r2SCAN+rVV10 predicts that BiBaNa in P63/mmc has a ΔEf of -0.9 eV per atom.